{"compound": "monoclinic NaH2PO3Te", "space_group": "Cm", "method": "r²SCAN", "calculated band gap [eV]": 3.39}
{"compound": "W3MoSe8", "space_group": "P63/mmc", "method": "GGA-PBEsol", "remark": "doubtful: it includes the strain energy of another functional's geometry", "energy relative to the Pmm2 order [meV/atom]": -0.398}
{"compound": "AlB2-type NbB2", "space_group": "P6/mmm", "system": "+0.5% [1-100] uniaxial strain", "method": "r²SCAN", "volume [Å³ per atom]": 9.3}
{"compound": "rock-salt GaN", "measured": "GaN (hexagonal, P63mc): band gap = 3.4 eV", "method": "HSE", "calculated band gap [eV]": 1.87}
{"compound": "cubic TaSrO3", "space_group": "Pm-3m", "system": "constrained to the BaTaO3 lattice", "method": "GGA-PBEsol", "lowest optical phonon at the zone centre (negative if imaginary) [cm⁻¹]": 66.64}
{"compound": "Al4P2AsSb", "space_group": "Cm", "method": "r²SCANh", "calculated band gap [eV]": 1.56}
{"compound": "rhombohedral LuYO3", "space_group": "R-3c", "method": "SevenNet-l3i5 (machine-learned potential)", "volume [Å³ per atom]": 14.1}
{"compound": "trigonal ordered Cd0.5Zn0.5Se", "space_group": "P-3m1", "method": "rev-vdW-DF2", "hole mass (harmonic mean over directions) [m_e]": 0.800}
{"compound": "orthorhombic CoFe4", "space_group": "Fmmm", "system": "under uniaxial strain of +3% in the [100] direction, other dimensions fixed", "method": "GGA-PBEsol", "magnetic moment [μB per atom]": 2.24}
{"compound": "HfSi3O8", "space_group": "C2", "system": "at 9 GPa", "method": "optB88-vdW", "calculated smallest direct gap [eV]": 3.980}
{"compound": "rhombohedral HfZnP2", "space_group": "R3m", "method": "HSE06@PBE", "calculated band gap [eV]": 1.25}
{"compound": "Sn2Si3Ge5", "space_group": "I-4m2", "method": "PET-MAD-S 1.6 (machine-learned potential)", "lowest optical phonon at the zone centre (negative if imaginary) [cm⁻¹]": 47.66}
{"compound": "hexagonal ReMoSe4", "space_group": "P-6m2", "system": "P = 3 GPa", "method": "PBE+D3(BJ)", "lattice constant a [Å]": 3.219, "lattice constant c [Å]": 12.36, "density [g/cm³]": 8.954, "mean distance to the nearest neighbour [Å]": 2.517, "shortest distance from Se to its first shell of neighbours [Å]": 2.514, "longest distance from Se to its first shell of neighbours [Å]": 2.521}
{"compound": "rhombohedral TiCrCN", "space_group": "R3m", "system": "constrained to the VTiCN lattice", "method": "GGA-PBE", "calculated band gap [eV]": 0.00}
{"compound": "cubic B4AsN3", "space_group": "P-43m", "method": "DFT-LDA", "lowest optical phonon at the zone centre (negative if imaginary) [cm⁻¹]": 379.4}
{"compound": "CdSnSb2", "space_group": "P3m1", "system": "+1% uniaxial strain along [0001]", "method": "PBE+rVV10L", "density of states within about 0.2 eV of the Fermi level [states/eV per atom]": 0.292, "energy relative to the unstrained cell [meV/atom]": 0.521, "uniaxial stress, positive in tension [GPa]": 0.521}
{"compound": "SnGePCl", "system": "sheet, +0.75% biaxial strain in its plane", "method": "LAK", "ionization energy [eV]": 5.74}
{"compound": "trigonal SnSi5", "space_group": "P3m1", "system": "ε_biax = +0.5% in the (0001) plane", "method": "GGA-PBE", "lattice constant a [Å]": 4.022, "lattice constant c [Å]": 9.828, "density [g/cm³]": 3.125, "mean distance to the nearest neighbour [Å]": 2.404, "shortest distance from Sn to its first shell of neighbours [Å]": 2.533, "longest distance from Sn to its first shell of neighbours [Å]": 2.620}
{"compound": "Mg2SnGeO6", "space_group": "R3", "system": "-1% uniaxial strain along [11-20]", "method": "GGA-PBE", "volume [Å³ per atom]": 10.8}
{"compound": "tetragonal NbRuPb2O6", "space_group": "P4/mmm", "method": "GGA-PBE", "density [g/cm³]": 8.879, "mean distance to the nearest neighbour [Å]": 2.146, "lattice constant a [Å]": 4.053, "lattice constant c [Å]": 8.020, "mean distance from the Ru site to its 6 nearest neighbours [Å]": 2.030}
{"compound": "trigonal RuNb3N4", "space_group": "P3m1", "system": "ε_biax = +0.75% in the (0001) plane", "method": "GGA-PBEsol", "lattice constant a [Å]": 3.128, "lattice constant c [Å]": 9.967, "density [g/cm³]": 8.566, "mean distance to the nearest neighbour [Å]": 2.136, "shortest distance from Nb to its first shell of neighbours [Å]": 2.143, "longest distance from Nb to its first shell of neighbours [Å]": 2.317}
{"compound": "tetragonal PtCo6Mn", "space_group": "P4/mmm", "system": "-1% [110] uniaxial strain", "method": "GGA-PBEsol", "remark": "doubtful", "mean transverse strain [%]": 0.243}
{"compound": "monoclinic NaN3", "system": "P = 1.5 GPa", "method": "GGA-PBEsol", "hole mass (harmonic mean over directions) [m_e]": 2.263}
{"compound": "monoclinic Ge2Bi2Se2Te3", "space_group": "Cm", "method": "GGA-PBEsol", "formation energy [eV per atom]": -0.16}
{"compound": "rhombohedral ordered Mg0.5Zn0.5O", "space_group": "R-3m", "system": "ε_biax = +2.4% in the (0001) plane", "method": "rigid-ion Morse (force field)", "energy relative to the unstrained cell [meV/atom]": 11.59, "mean in-plane stress, positive in tension [GPa]": 8.000}
{"compound": "monoclinic Al2Ga3InSb6", "space_group": "Cm", "system": "-2.4% [010] uniaxial strain", "method": "GGA-PBEsol", "energy relative to the unstrained cell [meV/atom]": 4.273, "uniaxial stress, positive in tension [GPa]": -1.904}
{"compound": "orthorhombic InBAsSb", "space_group": "Pmm2", "method": "PET-OMat-S (machine-learned potential)", "remark": "doubtful: it relaxed to a cell whose proportions differ from the given one's by over 8%", "volume [Å³ per atom]": 23.3}
{"compound": "Sc4InBN6", "space_group": "P3m1", "method": "MACE-MPA-0 (machine-learned potential)", "lowest optical phonon at the zone centre (negative if imaginary) [cm⁻¹]": -305.0}
{"compound": "orthorhombic Ga2Tl2SeTe3", "space_group": "Fmm2", "system": "-0.75% [100] uniaxial strain", "method": "MACE-MPA-0 (machine-learned potential)", "volume [Å³ per atom]": 31.5}
{"compound": "NiMnP2S6", "system": "2D sheet, uniaxially strained by -1% along a shortest lattice vector", "method": "GGA-PBE", "electron affinity [eV]": 5.10}
{"compound": "tetragonal AlGa2As3", "space_group": "I-4m2", "method": "HSE06@PBE", "calculated band gap [eV]": 1.62}
{"compound": "BaAl4", "space_group": "I4/mmm", "method": "MS2", "calculated band gap [eV]": 0.00}